DFT results

| Formula | Space group | System | Functional | Remark | Result | expt. |
|---|---|---|---|---|---|---|
| zircon-type HfSiO$_{4}$ | - | - | DFT (r2SCAN) | - | depth of the self-trapped electron's level 1.33 eV; electron self-trapping energy 0.55 eV; self-trapping energy of an electron on a metal or metalloid 0.55 eV | - |
| Ti$_{2}$SnO$_{6}$ | P4$_{2}$/mnm | - | the study of doping limits (r2SCAN, against HSE06's band edges) | - | p-type doping limit above the valence-band top 1.26 eV; n-type doping limit below the conduction-band bottom -0.03 eV; lower doping limit -0.03 eV | - |
| CaZn$_{2}$F$_{6}$ | P$\bar{3}$1m | - | a search for hops corrected in HSE06 (with a learned potential, which alone relaxed some or all structures) | - | migration barrier for F by vacancies in all three directions, by HSE06 0.852 eV | - |
| LiZnCl$_{3}$ | Cmc2$_{1}$ | (010) face | r2SCAN+rVV10 | - | surface energy 0.10 J/m2 | - |
| Sr$_{3}$As$_{4}$ | Fdd2 | - | r2SCAN+rVV10 | - | bulk modulus 43 GPa | - |
| BaCdSn3 | I4mm | (100) surface | DFT (r2SCAN) | on (100), O next to Ba, H to Ba and Sn | barrier to splitting adsorbed H2O in r2SCAN 0.95 eV; barrier to splitting gaseous H2O in r2SCAN 0.31 eV; transition-state energy for splitting H2O in r2SCAN 0.308 eV | - |
| GeV$_{4}$Se$_{8}$ | I$\bar{4}$m2 | - | r2SCANh | - | theoretical least direct gap 0.49 eV; density 5.40 g/cm³ | GeV4Se8 (cubic, F-43m): density 5.787 g/cm³ (calculated from X-ray cell) |
| ScZr$_{3}$Sb$_{2}$ | P4mm | - | derived from r2SCAN, and from the RPA on the lowest face (on RPBE's orbitals, with r2SCAN's relaxation) | - | ratio of shear modulus times atomic spacing to surface energy by the RPA 9.3 | - |